Simulation summary

1. Si36N22C28H54 model of a-SiCN:H at 39 at% H, reaction Si-CH3 + HF → Si-F + CH4 of one molecule with one Si-CH3 bond, at one 1.87 Å bond picked as typical, with the attacked Si bonded to 2 N and 2 C, and the leaving C to 3 H and 1 Si at angles of 107°, 111° and 115° to the bond: PBE0-D3(BJ) on r2SCAN+rVV10 geometries (remark: not checked against measurements; the glass is a bond-switching model) energy of the pre-reaction complex relative to the gas-phase molecule and the bare glass 0.40 eV
2. amorphous SiOCN network in which 11% of the atoms are hydrogen (simulation cell Si40O40N18C10H14), reaction Si-N + HCl → Si-Cl + H-N of one molecule with one Si-N bond, at one 1.72 Å bond picked as typical, with the attacked Si bonded to 2 O and 2 N, and the leaving N to 3 Si at angles of 122° and 127° to the bond: rev-vdW-DF2 on r2SCAN+rVV10 geometries (remark: not checked against measurements; the glass is a bond-switching model) energy of the pre-reaction complex relative to the gas-phase molecule and the bare glass 0.61 eV
3. non-crystalline MgSiO3, reaction Si-O + HF → Si-F + H-O of one molecule with one Si-O bond, at one 1.61 Å bond picked as typical, with the attacked Si bonded to 4 O, and the leaving O to 2 Si and 1 Mg at angles of 126° and 130° to the bond: PBE0-D3(BJ) on r2SCAN+rVV10 geometries (remark: not checked against measurements; a learned potential made the glass; other bonds change too; the search is unsure in glasses with a metal) energy of the pre-reaction complex relative to the gas-phase molecule and the bare glass -0.10 eV
4. amorphous Zn2SiO4, reaction Si-O + H2O → Si-OH + H-O of one molecule with one Si-O bond, at one 1.62 Å bond picked for a low transition state, with the attacked Si bonded to 4 O, and the leaving O to 1 Si and 2 Zn at angles of 95° and 142° to the bond: r2SCAN on r2SCAN+rVV10 geometries (remark: not checked against measurements; a learned potential made the glass; other bonds change too; the search is unsure in glasses with a metal; includes a lasting rearrangement of the glass) energy of the pre-reaction complex relative to the gas-phase molecule and the bare glass -0.66 eV
5. amorphous phosphosilicate with a 1:8 phosphorus-to-silicon atom ratio (represented by Si32P4O74), reaction P-O + HCl → P-Cl + H-O of one molecule with one P-O bond, at one 1.6 Å bond picked for a low transition state, with the attacked P bonded to 4 O, and the leaving O to 2 P at an angle of 133° to the bond: r2SCAN on r2SCAN+rVV10 geometries (remark: not checked against measurements; the glass is a bond-switching model) energy of the pre-reaction complex relative to the gas-phase molecule and the bare glass -0.03 eV
6. amorphous SiBCN network in which 8% of the atoms are hydrogen (simulation cell Si28B24N54C8H10), reaction Si-C + H2O → Si-OH + H-C of one molecule with one Si-C bond, at one 1.93 Å bond picked for a low transition state, with the attacked Si bonded to 3 N and 1 C, and the leaving C to 2 B and 2 Si at angles of 95°, 112° and 129° to the bond: rev-vdW-DF2 on r2SCAN+rVV10 geometries (remark: not checked against measurements; the glass is a bond-switching model; this glass's gap and easiest reactions may be those of defects) energy of the pre-reaction complex relative to the gas-phase molecule and the bare glass -0.62 eV
7. non-crystalline Al2SiO5, reaction Al-O + H2O → Al-OH + H-O of one molecule with one Al-O bond, at one 1.87 Å bond picked as typical, with the attacked Al bonded to 5 O, and the leaving O to 4 Al at angles of 84°, 123° and 138° to the bond: r2SCAN+rVV10 (remark: not checked against measurements; a learned potential made the glass; other bonds change too; the search is unsure in glasses with a metal) energy of the pre-reaction complex relative to the gas-phase molecule and the bare glass -0.51 eV
8. non-crystalline GeSe2, reaction Se-Se + HF → Se-F + H-Se of one molecule with one Se-Se bond, at one 2.36 Å bond picked as typical, with the attacked Se bonded to 1 Se and 1 Ge, and the leaving Se to 1 Ge and 1 Se at an angle of 98° to the bond: r2SCAN+rVV10 (remark: not checked against measurements; a learned potential made the glass) energy of the pre-reaction complex relative to the gas-phase molecule and the bare glass -0.39 eV
9. OSG network (SiCOH) of composition Si32C16O48H32 whose bridging units are 25% CH2, reaction Si-O + HCl → Si-Cl + H-O of one molecule with one Si-O bond, at one 1.62 Å bond picked as typical, with the attacked Si bonded to 3 O and 1 C, and the leaving O to 2 Si at an angle of 142° to the bond: PBE0-D3(BJ) on r2SCAN+rVV10 geometries (remark: not checked against measurements; the glass is a bond-switching model) energy of the pre-reaction complex relative to the gas-phase molecule and the bare glass -0.25 eV
10. amorphous carbon-doped silicon oxide (SiCOH) with a methyl/Si molar ratio of unity (represented by Si22C22O33H66), reaction Si-O + HCl → Si-Cl + H-O of one molecule with one Si-O bond, at one 1.63 Å bond picked as typical, with the attacked Si bonded to 3 O and 1 C, and the leaving O to 2 Si at an angle of 145° to the bond: r2SCAN on r2SCAN+rVV10 geometries (remark: not checked against measurements; the glass is a bond-switching model) energy of the pre-reaction complex relative to the gas-phase molecule and the bare glass -0.28 eV
11. amorphous HfO2, reaction Hf-O + H2 → Hf-H + H-O of one molecule with one Hf-O bond, at one 1.91 Å bond picked for a low product, with the attacked Hf bonded to 6 O, and the leaving O to 2 Hf at an angle of 140° to the bond: PBE0-D3(BJ) on r2SCAN+rVV10 geometries (remark: not checked against measurements; a learned potential made the glass; other bonds change too; the search is unsure in glasses with a metal) energy of the pre-reaction complex relative to the gas-phase molecule and the bare glass 0.76 eV
12. amorphous Si40C44H60 (SiC:H, [H] = 42 at.%), reaction Si-CH3 + HCl → Si-Cl + CH4 of one molecule with one Si-CH3 bond, at one 1.89 Å bond picked as typical, with the attacked Si bonded to 3 C and 1 Si, and the leaving C to 3 H and 1 Si at angles of 107°, 107° and 119° to the bond: rev-vdW-DF2 on r2SCAN+rVV10 geometries (remark: not checked against measurements; the glass is a bond-switching model) energy of the pre-reaction complex relative to the gas-phase molecule and the bare glass -0.53 eV
13. non-crystalline Ga2O3, reaction Ga-O + H2O → Ga-OH + H-O of one molecule with one Ga-O bond, at one 1.79 Å bond picked for a low product, with the attacked Ga bonded to 4 O, and the leaving O to 2 Ga at an angle of 103° to the bond: PBE0-D3(BJ) on r2SCAN+rVV10 geometries (remark: not checked against measurements; a learned potential made the glass; other bonds change too; the search is unsure in glasses with a metal) energy of the pre-reaction complex relative to the gas-phase molecule and the bare glass -0.93 eV
14. a-BN with sp² hybridization, reaction B-N + H2 → B-H + H-N of one molecule with one B-N bond, at one 1.48 Å bond picked for a low transition state, with the attacked B bonded to 3 N, and the leaving N to 3 B at angles of 102° and 143° to the bond: r2SCAN on r2SCAN+rVV10 geometries (remark: not checked against measurements; the glass is a bond-switching model) energy of the pre-reaction complex relative to the gas-phase molecule and the bare glass -0.07 eV
15. amorphous SiO2 with one OH group to six Si (modelled as Si36O75H6), reaction Si-OH + HF → Si-F + H2O of one molecule with one Si-OH bond, at one 1.62 Å bond picked for a low transition state, with the attacked Si bonded to 4 O, and the leaving O to 1 H and 1 Si at an angle of 122° to the bond: r2SCAN on r2SCAN+rVV10 geometries (remark: not checked against measurements; the glass is a bond-switching model; counted from a lower form of the glass) energy of the pre-reaction complex relative to the gas-phase molecule and the bare glass -0.40 eV
16. non-crystalline Zr2Al2O7, reaction Zr-O + H2O → Zr-OH + H-O of one molecule with one Zr-O bond, at one 2.28 Å bond picked as typical, with the attacked Zr bonded to 8 O, and the leaving O to 2 Al and 2 Zr at angles of 99°, 102° and 135° to the bond: rev-vdW-DF2 on r2SCAN+rVV10 geometries (remark: not checked against measurements; a learned potential made the glass; other bonds change too; the search is unsure in glasses with a metal) energy of the pre-reaction complex relative to the gas-phase molecule and the bare glass 1.99 eV
17. Si-rich hydrogenated amorphous silicon nitride (a-SiN:H, 13 at.% H, Si52N56H16 supercell), reaction Si-N + HF → Si-F + H-N of one molecule with one Si-N bond, at one 1.75 Å bond picked for a low transition state, with the attacked Si bonded to 3 N and 1 Si, and the leaving N to 3 Si at angles of 113° and 116° to the bond: rev-vdW-DF2 on r2SCAN+rVV10 geometries (remark: not checked against measurements; the glass is a bond-switching model) energy of the pre-reaction complex relative to the gas-phase molecule and the bare glass -0.74 eV
18. hydrogen-free a-SiOC containing 9 at.% carbon (Si42C10O64 cell), reaction Si-O + NH3 → Si-NH2 + H-O of one molecule with one Si-O bond, at one 1.61 Å bond picked as typical, with the attacked Si bonded to 4 O, and the leaving O to 2 Si at an angle of 122° to the bond: r2SCAN+rVV10 (remark: not checked against measurements; the glass is a bond-switching model) energy of the pre-reaction complex relative to the gas-phase molecule and the bare glass -0.42 eV
19. bond-switch-generated a-SiO2 of normal density, reaction Si-O + NH3 → Si-NH2 + H-O of one molecule with one Si-O bond, at one 1.61 Å bond picked as typical, with the attacked Si bonded to 4 O, and the leaving O to 2 Si at an angle of 132° to the bond: r2SCAN+rVV10 (remark: not checked against measurements; the glass is a bond-switching model) energy of the pre-reaction complex relative to the gas-phase molecule and the bare glass -0.28 eV
20. B/P co-doped amorphous silica (3 B and 2 P per 14 Si, Si28B6P4O75 supercell), reaction P=O + H2O → P(OH)-OH of one molecule with one P=O bond, at one 1.45 Å bond picked as typical, with the attacked P bonded to O at 1.45, O at 1.56, O at 1.57 and O at 1.61 Å, and the double bond's O to 1 P: r2SCAN+rVV10 (remark: not checked against measurements; the glass is a bond-switching model) energy of the pre-reaction complex relative to the gas-phase molecule and the bare glass -0.70 eV
21. OSG (SiCOH) with two methyl groups per three Si atoms (modeled as Si27C18O45H54), reaction Si-O + HBr → Si-Br + H-O of one molecule with one Si-O bond, at one 1.61 Å bond picked as typical, with the attacked Si bonded to 4 O, and the leaving O to 2 Si at an angle of 145° to the bond: r2SCAN on r2SCAN+rVV10 geometries (remark: not checked against measurements; the glass is a bond-switching model) energy of the pre-reaction complex relative to the gas-phase molecule and the bare glass -0.20 eV
22. non-crystalline HfAl2O5, reaction Al-O + NH3 → Al-NH2 + H-O of one molecule with one Al-O bond, at one 1.85 Å bond picked as typical, with the attacked Al bonded to 5 O, and the leaving O to 3 Al at angles of 100° and 131° to the bond: r2SCAN on r2SCAN+rVV10 geometries (remark: not checked against measurements; a learned potential made the glass; other bonds change too; the search is unsure in glasses with a metal) energy of the pre-reaction complex relative to the gas-phase molecule and the bare glass 1.07 eV
23. Si46N32C26H28 model of a-SiCN:H at 21 at% H, reaction Si-C + NH3 → Si-NH2 + H-C of one molecule with one Si-C bond, at one 1.88 Å bond picked as typical, with the attacked Si bonded to 2 N and 2 C, and the leaving C to 1 H and 3 Si at angles of 109°, 114° and 116° to the bond: r2SCAN on r2SCAN+rVV10 geometries (remark: not checked against measurements; the glass is a bond-switching model; this glass's gap and easiest reactions may be those of defects) energy of the pre-reaction complex relative to the gas-phase molecule and the bare glass -0.38 eV
24. amorphous silicon oxyfluoride (SiOF) whose F atomic fraction is 7% (represented by Si36F8O68), reaction Si-O + H2 → Si-H + H-O of one molecule with one Si-O bond, at one 1.62 Å bond picked as typical, with the attacked Si bonded to 4 O, and the leaving O to 2 Si at an angle of 150° to the bond: PBE0-D3(BJ) on r2SCAN+rVV10 geometries (remark: not checked against measurements; the glass is a bond-switching model) energy of the pre-reaction complex relative to the gas-phase molecule and the bare glass -0.15 eV
25. a-Si:H with 10 at.% H (H12Si108 model), reaction Si-Si + H2O → Si-OH + H-Si of one molecule with one Si-Si bond, at one 2.35 Å bond picked as typical, with the attacked Si bonded to 4 Si, and the leaving Si to 4 Si at angles of 98°, 100° and 102° to the bond: PBE0-D3(BJ) on r2SCAN+rVV10 geometries (remark: not checked against measurements; a learned potential made the glass; some cells of the glass have a lower form) energy of the pre-reaction complex relative to the gas-phase molecule and the bare glass 1.02 eV
26. SiOₓ glass (x = 1.5, simulated as Si44O66), reaction Si-O + H2O → Si-OH + H-O of one molecule with one Si-O bond, at one 1.63 Å bond picked for a low product, with the attacked Si bonded to 4 O, and the leaving O to 2 Si at an angle of 153° to the bond: rev-vdW-DF2 on r2SCAN+rVV10 geometries (remark: not checked against measurements; the glass is a bond-switching model) energy of the pre-reaction complex relative to the gas-phase molecule and the bare glass -0.53 eV
27. non-crystalline Si2N2O, reaction Si-O + HF → Si-F + H-O of one molecule with one Si-O bond, at one 1.64 Å bond picked as typical, with the attacked Si bonded to 1 O and 3 N, and the leaving O to 2 Si at an angle of 114° to the bond: r2SCAN on r2SCAN+rVV10 geometries (remark: not checked against measurements; a learned potential made the glass) energy of the pre-reaction complex relative to the gas-phase molecule and the bare glass 0.09 eV
28. carbon-doped oxide (SiCOH) with one CH3 for every three Si (amorphous Si30C10O55H30 model), reaction Si-CH3 + HF → Si-F + CH4 of one molecule with one Si-CH3 bond, at one 1.83 Å bond picked as typical, with the attacked Si bonded to 3 O and 1 C, and the leaving C to 3 H and 1 Si at angles of 110°, 110° and 112° to the bond: r2SCAN on r2SCAN+rVV10 geometries (remark: not checked against measurements; the glass is a bond-switching model) energy of the pre-reaction complex relative to the gas-phase molecule and the bare glass -0.36 eV
29. non-crystalline Hf2Si2O5N2, reaction Hf-N + NH3 → Hf-NH2 + H-N of one molecule with one Hf-N bond, at one 2.38 Å bond picked as typical, with the attacked Hf bonded to 4 O and 2 N, and the leaving N to 2 Si and 2 Hf at angles of 94°, 96° and 141° to the bond: rev-vdW-DF2 on r2SCAN+rVV10 geometries (remark: not checked against measurements; a learned potential made the glass; the search is unsure in glasses with a metal) energy of the pre-reaction complex relative to the gas-phase molecule and the bare glass 0.16 eV
30. non-crystalline Si3N4, reaction Si-N + H2 → Si-H + H-N of one molecule with one Si-N bond, at one 1.74 Å bond picked as typical, with the attacked Si bonded to 4 N, and the leaving N to 3 Si at angles of 93° and 145° to the bond: r2SCAN+rVV10 (remark: not checked against measurements; a learned potential made the glass) energy of the pre-reaction complex relative to the gas-phase molecule and the bare glass 1.26 eV
31. amorphous InGaZnO4, reaction Ga-O + H2 → Ga-H + H-O of one molecule with one Ga-O bond, at one 1.86 Å bond picked as typical, with the attacked Ga bonded to 4 O, and the leaving O to 2 Ga, 1 Zn and 1 In at angles of 83°, 98° and 116° to the bond: r2SCAN on r2SCAN+rVV10 geometries (remark: not checked against measurements; a learned potential made the glass; the search is unsure in glasses with a metal) energy of the pre-reaction complex relative to the gas-phase molecule and the bare glass 1.03 eV